crystal & symmetry & system & theory & remark & equilibrium activation energy of diffusion by Ti vacancies, from its most stable site (Ti-rich) [eV] & equilibrium activation energy of diffusion by Ti vacancies, from its most stable site (N-rich) [eV] \\
\hline
Ti2N & P42/mnm & dissolved Mo, rich limits set by the pure elements or spontaneous vacancies, ignoring other compounds & RPBE on r2SCAN geometries & the same calculation in r2SCAN missed its lab check & 6.31 & 4.53 \\